First-principles data

HSE06 run on TiAuZn in P-3m1, lattice fixed to that of TiRhZn finished: calculated band gap E_g = 0.00 eV
PBEsol run on Ta3Nb3CN2 in P3m1 finished: bulk modulus = 264 GPa
BLYP run on SrIr2As2 in I4/mmm finished: mean atomic volume = 21.9 A^3/atom
PBEsol run on NaLiTe in P4/nmm finished: formation enthalpy = -0.98 eV/atom
rVV10 run on AsTeCl in C2/m finished: frequency of the highest optical mode at Γ in the computed cell = 222.0 cm-1
LDA run on Cs2LiMoF6 in Fm-3m finished: magnetization M = 0.30 μ_B/atom
PBEsol run on BaPtSe in P63/mmc finished: lowest zone-center optical phonon frequency (negative if imaginary) = 49.75 cm-1
PET-OMat-S (machine-learned potential) run on CrCdInF6 in P312 finished: C44 = 8.94 GPa, Poisson's ratio from the Hill-averaged bulk and shear moduli = 0.345, v_L (polycrystal) = 3.293 km/s, S-wave velocity of the polycrystalline material = 1.602 km/s, elastic Debye temperature θ_D = 204.0 K
r2SCAN run on L1₂-ordered Pd3Ag, -1.5% isotropic strain within the (001) plane finished: lowest zone-center optical phonon frequency (negative if imaginary) = 135.0 cm-1
PBEsol run on GaAl4N5 in I-4 finished: formation enthalpy = -1.28 eV/atom
r2SCAN run on Ni4AlAs3 in P-6m2 finished: DOS near E_F (about ±0.2 eV) = 0.538 states/eV per atom
r2SCAN run on YCuAl5 in P4/mmm finished: formation enthalpy = -0.30 eV/atom
r2SCAN+D3(BJ) run on Sc3SbSe2Te4 in R3m finished: lowest zone-center optical phonon frequency (negative if imaginary) = 16.61 cm-1
r2SCAN run on Co2Ni2GaHg3 in Fmmm finished: formation enthalpy = 0.27 eV/atom
mBEEF run on Ru2NiAl3 in Cmmm finished: DOS near E_F (about ±0.2 eV) = 0.229 states/eV per atom
GFN1-xTB (tight binding) run on GaAl4BAs6 in Cm finished: mean atomic volume = 20.4 A^3/atom
HISS run on Mg6LaZr in P4/mmm finished: calculated band gap E_g = 0.00 eV
PBEsol run on ScTiFe3Re in R3m (remark: not the ground state) finished: formation enthalpy = -0.27 eV/atom
SevenNet-0 (machine-learned potential) run on ordered Mg0.5Zn0.5Te0.25S0.75 in Cm finished: bulk modulus = 52 GPa
PBEsol+D3(BJ) run on In2C in P63/mmc finished: DOS near E_F (about ±0.2 eV) = 0.097 states/eV per atom
PET-OMAD-S (machine-learned potential) run on Hf2V2C3N in Pmmm finished: shear modulus (VRH average) = 175.8 GPa, E_VRH = 430.9 GPa, Poisson's ratio from the Hill-averaged bulk and shear moduli = 0.226, v_L (polycrystal) = 7.038 km/s, S-wave velocity of the polycrystalline material = 4.189 km/s, elastic Debye temperature θ_D = 629.6 K
HSE06 run on TaNb5C3 in R3 finished: calculated band gap E_g = 0.00 eV
PBEsol run on NaBaAgSnS4 in I-4 finished: lowest zone-center optical phonon frequency (negative if imaginary) = 35.20 cm-1, mean electronic dielectric constant ε_∞ = 6.061, long-wavelength refractive index n_∞ averaged over polarisation directions = 2.462, double refraction (n_e − n_o) = -0.136
WC run on Hf2TiN2 in R-3m finished: calculated band gap E_g = 0.00 eV